DFT results

| compound | space group | theory | remark | energy of mixing from ZrCoSi and ZrRuSi in the Cmcm structure [meV/atom] |
|---|---|---|---|---|
| triclinic Zr$_4$CoRu$_3$Si$_4$ | P$\bar{1}$, No. 2 | BEEF-vdW | doubtful: it includes the strain energy of another functional's geometry | -1.080 |